Simulation summary

According to DFT-r2SCAN, orthorhombic NaBa2Y3Ag3Te9 in Cmcm, No. 63 has a formation energy of -1.3 eV/atom.
At the DFT-PBEsol level, Ba3NiNb2O9 in P63/mmc shows a formation energy of -2.7 eV/atom.
According to DFT-r2SCAN, orthorhombic Li2Ca4SiTe3 in Pmmn, No. 59 has a formation energy of -1.2 eV/atom.
According to DFT-r2SCAN, rhombohedral Hf2W3Os in R-3m, No. 166 has a formation energy of -0.2 eV/atom.
According to r²SCAN+rVV10, monoclinic Cs2SnSeS2 in C2/m, No. 12 has a formation energy of -1.1 eV/atom.
According to HSEsol, Mg11Hg4SnTe16 in P-4m2 has a formation energy of -0.7 eV/atom.
According to SCAN, cubic IrSn2 in Fm-3m, No. 225 has a formation energy of -0.4 eV/atom.
According to DFT-HSE06, monoclinic AgCuZnSiS4 in Pc, No. 7 has a formation energy of -0.7 eV/atom.
According to DFT-r2SCAN, orthorhombic TiMoAl2Si2 in F222, No. 22 has a formation energy of -0.4 eV/atom.
According to r²SCAN+D4, trigonal Al2GeSe4 in P-3m1, No. 164 has a formation energy of -0.7 eV/atom.
According to r²SCAN+rVV10, monoclinic CsCuTeS7 in C2, No. 5 has a formation energy of -0.3 eV/atom.
At the OFR2 level, hexagonal diiron arsenide (Fe2As) in P-62m, No. 189 shows a formation energy of 0.0 eV/atom.
According to r²SCAN+rVV10, Rb2CuTaTe4 in Fddd has a formation energy of -0.7 eV/atom.
At the r²SCAN+rVV10 level, orthorhombic La3Bi5O8I4Br4 in Cmm2, No. 35 shows a formation energy of -1.9 eV/atom.
At the DFT-r2SCAN level, rhombohedral Ta9Pt2C8 in R-3m, No. 166 shows a formation energy of -0.6 eV/atom.
At the DFT-r2SCAN level, monoclinic Na3LiP4O12 in C2, No. 5 shows a formation energy of -2.4 eV/atom.